perovskite barium hafnium sulfide | DFT-r2SCAN | distance to the convex hull 0.0 meV atom⁻¹ | cohesive energy 5.59 eV/atom | crystal density 5.55 g/cm³ | ΔHf (incl. SOC) -2.138 eV/atom
Zn2AlO2N [Cmc21], Al vacancy defect (Vac(Al)) | r2SCAN with HSE06 band edges (remark: further charges may be stable) | photoluminescence linewidth at 300 K for recombination of a valence-band hole with the defect in charge state -1 0.43 eV
KAu(IO3)4(100) [C2], half a plane of O termination above half a plane of O and I, from the bulk band edges | DFT-r2SCAN | E_vac − E_VBM 8.15 eV
Sc3C4 [P4/mnc], (100) surface, ending in Sc (out of Sc3C3) over C (out of ScC3), 2 Sc, ScC2 (out of ScC3), 2 C, Sc2C3 (out of Sc3C3), Sc3C4 and Sc3C3 | DFT-r2SCAN | mean in-plane tensile surface stress 0.0 N/m